First-principles data

LuSi2Y (space group Amm2, orthorhombic); DFT-r2SCAN; bulk modulus: 97 GPa